Formula & Space group & Case & Theory & Remark & Result \\
\hline
amorphous In-Zn oxide (In:Zn = 5:1) & - & In atom (bonded to 6 O; 3.82 Å from the defect) at interstitial H (charge -1; as H on metal; nearest metals In at 1.8 Å, Zn at 1.9 Å, In at 2.8 Å, Zn at 2.9 Å and In at 2.9 Å) & LAK on r2SCAN geometries & such values missed their lab check, which had only other elements; a learned potential made the glass; usually not the lowest form at this charge; the sign means little, as η is near 1 & ¹¹⁵In quadrupole coupling C_Q (eQV_zz/h) 157 MHz \\
rutile germanium(IV) oxide & - & substitutional aluminum impurity at the germanium site paired with a substitutional aluminum impurity at the germanium site, charge -1, spin 1/2, about Cs symmetry, nucleus: Al with 6 O at 1.84 to 1.97 Å, part of the defect, 1.97 Å from the atom with the most spin & DD-PBE0 on HSE06 geometries & - & quadrupole coupling constant C$_Q$(²⁷Al) -4.27 MHz; atomic spin population (Voronoi partitioning) -0.006 electrons \\
WSi2 & I4/mmm & Hf on W's site & r2SCAN meta-GGA & - & Bader charge on Hf 1.19 e; local magnetic moment on Hf 0 μB; relaxation volume ΔV$_{rel}$ 6.2 Å³; closest Hf-Si contact 2.62 angstrom; closest Hf-W contact 3.23 angstrom \\
OH-terminated GaN(0001) with H$_2$O replacing OH on one in four of the top Ga atoms & - & O atom (in C5HF6O2, which has no bond to the surface; bonded to C; accepting 2 H bonds from O; one of 2 alike) of reacted hexafluoroacetylacetone (enol) (split into C5HF6O2 (with no bond to the surface) and H (on O)), coverage 0.95 per nm² & r2SCAN ΔSCF on r2SCAN+rVV10 geometries & its lab check passed, but had no case like this; the slab has an unscreened polarization field; the surface is metastable, as it has a lower form; the slab's own field lowers the top's lines by roughly 0.2 eV against the substrate's; other products may be lower & O 1s BE (vs. E$_{vac}$ of the adsorbate-free surface, one-point calibration to experiment) 536.45 eV \\
GaSb (F-43m) with Sn on 1.56% of the Ga sites (2.7×10²⁰ cm⁻³) & - & periodic array of neutral dopants, at the undoped r2SCAN+rVV10 lattice, no spin-orbit coupling & LAK on r2SCAN geometries & not checked against measurements & number of delocalised electrons contributed per dopant 1 \\
a-In$_2$O$_3$ & - & O atom (bonded to 4 In; 2.70 Å from the defect) at an O vacancy (charge 0; the missing O was bonded to 4 In; nearest metals In at 1.9 Å, In at 2.0 Å, In at 2.4 Å, In at 2.5 Å and In at 3.6 Å) & r2SCAN meta-GGA & not checked against measurements; a learned potential made the glass; it may ionize in a larger cell; with the core hole its sign may differ & ΔE$_B$(O 1s, initial state) with respect to the pristine-film O average 0.79 eV; defect-induced initial-state shift in the O 1s binding energy of the same atom 0.20 eV \\
α-cristobalite SiO2(101) with 4.9 single silanols per nm² & - & reaction O-BEt2* + NH3 → O-BEt(NH2)* + C2H6 (co-reactant's ligand exchange; following O-H* + BEt3 → O-BEt2* + C2H6; the grafted B is bonded to one O of the surface), 1.63 nm² cell & HSE06-D3(BJ)//r2SCAN+rVV10 & r2SCAN+rVV10 missed its lab check on barriers & activation energy from the adsorbed state 1.53 eV; E$_{TS}$ relative to the separated reactants 0.64 eV; backward activation energy from the adsorbed product complex 1.83 eV \\
amorphous HfO2 on amorphous InGa3Zn2O8 & - & O atom (bonded to 1 Zn at 1.97 Å and 3 Hf at 2.00 to 2.58 Å; 3.6 Å from the defect's centre; 1.6 Å into the amorphous HfO2 from the interface) at an O vacancy (charge +2; 1.1 Å into the amorphous HfO2 from the interface) in a stack & HSE06 hybrid DFT & one small model of the interface; includes a wider rearrangement of the stack & IAO-derived net atomic charge q(O) in the ground state -0.91 e \\
hexagonal Ta$_5$N$_6$ & P6$_3$/mcm, hexagonal & bound H–vacancy pair, with the vacancy on the Ta site,, the lowest of the inequivalent Ta sites, H next to 1 N, including the vacancy's formation, H taken from H2 gas, removed Ta referred to the pure element & PBEsol on rescaled r2SCAN geometries & not checked against measurements; the real crystal is probably full of vacancies, unlike this ideal one; a site further from the vacancy may bind it more & solution energy without ZPE correction 1.03 eV; solution energy including r2SCAN zero-point energy 1.19 eV \\
entrance-channel complex of the gas-phase TiH$_2$Cl$_2$ + AlH$_3$ → TiH$_3$Cl + AlH$_2$Cl exchange reaction & - & singlet & PBE0-D3(BJ)//ωB97X-D3(BJ) & not checked against measurements & ΔH_298 with respect to the isolated reactants -167.1 kJ mol⁻¹ \\
2H-MoSe$_2$:Tc (P63/mmc, [Tc] = 6.7×10²⁰ cm⁻³, 4.17% of Mo sites) & - & bulk layered crystal, periodic array of neutral dopants, at the undoped r2SCAN+rVV10 lattice, site symmetry mm2, no spin-orbit coupling & LAK on r2SCAN+rVV10 geometries & not checked against measurements; another form is close in energy, and other methods may prefer it & change in VBM energy due to doping, with the host atom cores as reference -0.026 eV; remaining spectral weight at the top of the valence band 95 %; Tc character of the VBM 4.0 %; energy of the minority-spin valence band edge relative to the majority-spin edge 0.059 eV; CBM energy of the doped crystal relative to the pristine CBM, after alignment at the host cores -0.029 eV; spectral weight P$_{Km}$(k) of the conduction band edge state 67 % \\
NH$_2$-terminated AlN(0001) with NH$_3$ replacing NH$_2$ on one in four of the top Al atoms & - & Al atom (bonded to 3 C, and to N of the surface) of intact adsorbed AlEt3, coverage 1.00 per nm² & HSE06 ΔSCF on r2SCAN+rVV10 geometries & its lab check passed, but had no case like this; the slab has an unscreened polarization field; the slab's own field lowers the top's lines by roughly 0.55 eV against the substrate's; its calibration, in a metal, may not carry over & Al 2p3/2 BE (vs. E$_{vac}$ of the adsorbate-free surface, one-point calibration to experiment) 76.06 eV \\
protonolysis reaction InF₃ + (CH₃)₂NNH₂ → In(CH₃N(CH₃)NH)F₂ + HF in the gas phase & - & - & collision-limit rate theory on r2SCAN-D4//ωB97X-D3(BJ) & the same calculation in ωB97M-V missed its lab check on rates; no saddle was found, and the real rate may be far lower; the pair may be trapped as a complex & log10 of an upper limit on the rate constant (cm³ molecule⁻¹ s⁻¹) at 100 °C in the high-pressure limit -10.9; log10 of an upper limit on the rate constant (cm³ molecule⁻¹ s⁻¹) at 200 °C in the high-pressure limit -10.8; log10 of an upper limit on the rate constant (cm³ molecule⁻¹ s⁻¹) at 300 °C in the high-pressure limit -10.7; log10 of an upper limit on the rate constant (cm³ molecule⁻¹ s⁻¹) at 400 °C in the high-pressure limit -10.7 \\
c-boron nitride & - & silver interstitial defect & r2SCAN meta-GGA & this charge state isn't settled; may be far off, from a poor partition & Bader charge on Ag for defect charge state q = +3 0.81 e \\
Si at the symmetric Σ5 (210)[001] tilt GB in W (bcc) & - & substituting for W, 1.11 solute atoms per nm² & r2SCAN meta-GGA & - & min. Si-W interatomic distance, d$_{min}$ 2.48 angstrom; q$_{Bader}$(Si solute) -0.64 e; Δδ$_n$ (normal expansion, relative to clean GB) -0.03 angstrom \\
first intermediate in the aqueous cleavage of the Si-O bond of Si(OH)3-OH by H2PO4⁻ & - & 3 further explicit waters, etchant at 1 mol/L, associative path; at this point: adduct & ωB97M-V/SMD//B3LYP-D4 & - & Si-O Wiberg bond order (bond to the leaving group) 0.65; intrinsic atomic orbital (IAO) charge on the Si center 1.87 e; IAO charge on the leaving O -0.89 e \\
zincblende zinc monoselenide & F-43m, cubic & selenium on the zinc site, net spin 1 μB at charge +1 and 0 μB at charge 0 & HSE06 + one-dimensional multiphonon theory & from an extrapolated curve; other routes probably dominate; such values missed their lab check badly, and real capture can be far faster & direct multiphonon-emission cross section for conduction-band electron capture at room temperature, q = +1 2.6e-22 cm²; direct multiphonon-emission cross section for conduction-band electron capture at 450 K, q = +1 5.6e-20 cm²; direct multiphonon rate coefficient for electron capture at room temperature into the defect with initial charge q = +1 8.5e-15 cm³/s; apparent activation energy for thermally activated electron capture, from σ$_n$(T) near 300 K, capture at charge +1 0.38 eV \\
orthorhombic hafnium(IV) oxide & Pca2$_1$, orthorhombic & substitutional tungsten impurity at the hafnium site, charge -2, spin 1, about C1 symmetry, nucleus: W with 6 O at 2.09 to 2.32 Å and 1 Hf at 2.88 Å, part of the defect and with the most spin & r2SCAN on HSE06 geometries & transition-metal guests' couplings missed their lab check; this charge is never the stable one; the electron may be partly the host's own; the orbital term is left out, and may be large; the isotropic part lacks core polarization; in a test radical the isotropic part was over 25% off the all-electron value & axial part b of the tungsten-183 hyperfine interaction (A∥ = a$_{iso}$ + 2b) 5.78 MHz \\
neutral Si–N hydrolysis of SiF$_3$-N(SiH$_3$)$_2$ (Si3N4 cluster model) in water & - & 6 further explicit waters, in pure water, associative path & PBE0-D3(BJ)/SMD//B3LYP-D4 & this method missed its lab check & G$_{rel}$ of the reactant complex (RC) at 25 °C, with the infinitely separated reactants set to zero 26.2 kJ mol⁻¹; free-energy difference at 25 °C (first intermediate, an adduct, minus separated reactants) -3.2 kJ mol⁻¹; Gibbs free energy of the second transition state (H transfer) relative to the separated reactants at 25 °C -0.6 kJ mol⁻¹; Gibbs free energy of the second intermediate (adduct) relative to the separated reactants at 25 °C -1.4 kJ mol⁻¹; Gibbs free energy of TS3 (H transfer) relative to the separated reactants at 25 °C 17.1 kJ mol⁻¹; Int3 adduct free energy vs. free reactants (25 °C) 8.5 kJ mol⁻¹ \\
tetragonal strontium titanium trioxide & - & substitutional ruthenium impurity at the titanium site, charge +1, spin 3/2, about C1 symmetry, nucleus: O with 1 Ru at 1.95 Å, 1 Ti at 1.98 Å and 2 Sr at 2.68 to 2.69 Å, 1.95 Å from the atom with the most spin & HSE06 hybrid DFT & some of the distortion may be the host's own & ¹⁷O isotropic hyperfine coupling constant -2.00 MHz; ¹⁷O dipolar hyperfine coupling T (A∥ = a$_{iso}$ + 2T) 3.40 MHz; oxygen-17 quadrupole coupling constant (QCC) -4.19 MHz; quadrupole asymmetry parameter 0.02; atomic spin population (Voronoi partitioning) 0.113 electrons; local s-channel spin population (PAW-sphere projection) 0.001 electrons \\
CH$_3$OH* → CH$_3$O* + H* step on an Ru(10-15) slab with 2.4 Me-amd per nm² already adsorbed & - & 1.69 nm² cell, Me-amd: N,N'-dimethylacetamidinate & optB88-vdW//rev-vdW-DF2 & the same calculation in rev-vdW-DF2 missed its lab check on clean surfaces' barriers; any barrier to entering the layer is left out & apparent activation barrier, referenced to the gas-phase reactant -0.12 eV \\
diffusion of C along the Cu(111)–TaN(0001) coincidence boundary, with Ta-terminated WC-type TaN & - & matched at 4:3 surface cells, rotated by 30°, TaN strained by -0.6% and -0.6% & RPBE & the same calculation in r2SCAN missed its lab check; an idealized interface & E(substitutional C) − E(most stable C state there) 0.71 eV \\
GaN, layered hexagonal, buckling suppressed by constraint, cation-site dopants Ca (33.3%) and Nb (16.7%) & - & stress-free, one quasi-random Ga24Ca16Nb8N48 cell & DFT-LDA & not checked against measurements & E − E$_{wz}$ 95.3 meV per formula unit \\
bare Au(111) surface & - & ordered monolayer of the phosphonic acid C18H39O3P (R-PO(OH)2 → RPO3* + H2, R = octadecyl), 3.92 molecules per nm², 2 per cell & rev-vdW-DF2 & not checked against measurements; without the herringbone reconstruction & monolayer formation energy per molecule from the uncoated substrate and the vapor (negative values favorable) -0.19 eV; grafting energy per unit area from the vapour onto the ungrafted surface (negative = favourable) -0.7 eV/nm²; φ (uncoated substrate) 5.49 eV \\
MgO & Fm-3m & interstitial Au, in the lowest form on its migration path & r2SCAN meta-GGA & not checked against measurements & relaxation volume for q = +1, E$_F$ at the VBM 35.2 Å³; charge-state +1 relaxation volume, Fermi level pinned to the conduction band edge 45.0 Å³ \\
tetragonal tantalum monophosphide & I4$_1$md, tetragonal & freestanding (001) thin film (t = 0.57 nm), 4 atomic layers, unlike faces with the top one Ta-terminated, with 9 F atoms/nm² adsorbed in an ordered layer on the top face & r2SCAN meta-GGA & not checked against measurements; for the clean film: magnetic here, unlike the bulk, perhaps spuriously & [E(slab + n F) − E(slab) − (n/2) E(F$_2$)]/n without ZPE -5.14 eV \\
conversion of the ring species cyclo[C(CH$_2$O)CHCHCHCH]* to cyclo[C(CHO)CHCHCHCH]* with release of H* onto Rh(100) & - & - & r2SCAN+rVV10//rev-vdW-DF2 & not checked against measurements & reaction energy E$_{rxn}$, non-interacting separate adsorbates -0.27 eV \\
bare (11-20) face of 4H-SiC & - & C atom (in C2H5; bonded to 3 H and C) of reacted ZnEt2 (split into C2H5Zn (on C and Si) and C2H5 (on Si)), coverage 0.93 per nm² & PBEsol ΔSCF on r2SCAN+rVV10 geometries & its lab check passed, but had no case like this; other products may be lower & C 1s BE (vs. E$_{vac}$ of the adsorbate-free surface, one-point calibration to experiment) 290.21 eV; ΔE$_B$(C 1s) relative to the substrate line 2.11 eV \\
hexagonal vanadium(III) nitride & P-6m2, hexagonal & substitutional bismuth impurity at the vanadium site, rich limits set by the pure elements or spontaneous vacancies, ignoring other compounds & r2SCAN meta-GGA & not checked against measurements & Bi impurity formation energy in the V-rich limit, referenced to bulk Bi 9.87 eV; Bi impurity formation energy in the N-rich limit, referenced to bulk Bi 7.16 eV \\
the gas-phase oxygen transfer Ir(C2H4)(acac) + N2O → IrO(C2H4)(acac) + N2 & - & acac: acetylacetonate & r2SCAN-D4//ωB97X-D3(BJ) & the same calculation in ωB97M-V missed its lab check on activation energies; spin-contaminated; strong spin-orbit coupling is left out; a far lower saddle may exist & enthalpy barrier at 298 K with respect to the free reactants on the singlet potential energy surface -41.1 kJ mol⁻¹ \\
amorphous Ga-Zn-O with Ga:Zn = 1:5 & - & Zn atom (bonded to 4 O at 1.92 to 2.02 Å), defect-free, quenched sample 7 & r2SCAN meta-GGA & such values missed their lab check; a learned potential made the glass & QCC C_Q for Zn-67 25.5 MHz; η (EFG) 0.48 \\
[Sb(C$_4$H$_4$O$_6$)(OH)$_4$]- in aqueous media & - & octahedral, singlet, ligand bound by 1 alcohol O and 1 carboxyl O, protonated at alcohol O and carboxyl O; ligand, in any protonation state: L-tartrate & ωB97M-V/SMD//B3LYP-D4 with no outer waters & - & HOMO eigenvalue -10.080 eV; ε$_{LUMO}$ (orbital may be diffuse) 0.315 eV; solvation energy from a continuum solvent model -281.1 kJ mol⁻¹; molecular dipole moment referenced to the center of mass 9.02 D \\